Calculated properties

At the r2SCAN level, BeSO4 (beryllium sulphate) [I-4] shows an isochoric specific heat at 298 K of 0.793 J/(g K).